Computed values

1. H-terminated Ge(001)-(2×1) except at the reaction site, reaction GeH3* → GeH* + H2(g) (elimination from an adsorbed fragment; the group's H leaves with one of its own H atoms) at the two atoms of one dimer (Ge-GeH3 and Ge-H), cell cross-section 2.56 nm² parallel to the surface: RPBE//r2SCAN+rVV10 (remark: not checked against measurements; the surface rearranged as it relaxed) reaction energy ΔE_r to the isolated products 1.20 eV, reaction energy to the adsorbed products, before desorption 1.20 eV, product desorption energy 0.00 eV
2. C_Si near the interface of SiO2 with the polar (0001) and (000-1) faces of 4H-SiC, 0.8 Å into the 4H-SiC from interface 1, the Si face, (0001), of 4H-SiC against SiO2, at a site bonded to 3 C + 1 O, Fermi level at the VBM of 4H-SiC, against graphite and Si: HISS (remark: one site in one model; includes a wider rearrangement of the stack; its depth differs with its charge; not checked against measurements) E_form(q = +1) 4.56 eV
3. breakdown of CCHCH2CHCCCH2CO already adsorbed on iridium (111) into CH2CCCHCH2CHC* and CO*: harmonic transition-state theory on rev-vdW-DF2 (remark: this method missed its lab check on barriers) log10(k_f/s⁻¹) at 200 °C 5.5, log10(k_f/s⁻¹) at 300 °C 7.0, log10(k_f/s⁻¹) at 400 °C 8.0, log10 of the backward rate constant in site⁻¹ s⁻¹ at 300 °C and unit coverages 1.4
4. amorphous Ga-Zn-O with Ga:Zn = 1:2, Zn atom (bonded to 4 O; 3.39 Å from the defect) at an O vacancy holding one H (charge +1; as H on metal; the missing O was bonded to 2 Ga and 1 Zn; nearest metals Ga at 1.7 Å, Zn at 2.9 Å, Ga at 3.0 Å, Zn at 3.4 Å and Zn at 3.4 Å): HSE06 on r2SCAN geometries (remark: such values missed their lab check; a learned potential made the glass) ⁶⁷Zn C_Q -42.6 MHz